Calculated properties

Formula, Symmetry, System, Theory, Remark, A_iso(¹⁷⁷Hf) [MHz], Axial part (A∥ − A_iso)/2 of the ¹⁷⁷Hf hyperfine tensor [MHz]
hafnium oxide (HfO2), No. 29, "Ti incorporated on the Hf sublattice complexed with Zr incorporated on the Hf sublattice (Ti(Hf)–Zr(Hf)), charge +1, spin 1/2, about C1 symmetry, nucleus: Hf with 7 O at 2.03 to 2.26 Å, 2.26 Å from the atom with the most spin", DD-PBE0 on HSE06 geometries, "hardly checked against measurements for such a metal; a lower, rearranged state exists; the electron may be partly the host's own; the isotropic part lacks core polarization", -8.99, 0.31